| Compound | Symmetry | System | Method | Remark | Electron affinity [eV] |
|---|---|---|---|---|---|
| rhombohedral InF3(01-12) surface | R-3c | half a layer of F termination above F and In, from the bulk band edges | HSE06 | - | 6.03 |
| orthorhombic LaSiAs3(010) surface | Pna21 | As termination above Si2As, from the bulk band edges | HSE06 | - | 5.09 |
| barytocalcite BaCaC2O6(100) surface | - | 3 O termination above Ca, from the bulk band edges | r²SCAN | - | 0.56 |
| Sc2CrF8 | C2/m | (221) surface, ending in F (out of CrF2) over 2 F, Sc (out of ScF) and ScF, from the bulk band edges | HSE06 | - | 2.60 |
| cubic Tm2O3(111) surface | Ia-3 | 3 O termination above 3 O and 3 O, from the bulk band edges | HSE06 | 4f levels left out | 1.45 |
| MgAlO(PO4) | P21/c | (100) surface, ending in Mg over O, from the bulk band edges | HSE06 | - | 2.64 |
| BaAs2 | Pc | (011) surface, ending in As over As, from the bulk band edges | HSE06 | - | 2.92 |
| orthorhombic BaNO3Cl(101) surface | Pnma | 3 O termination above Ba, from the bulk band edges | HSE06 | - | 2.70 |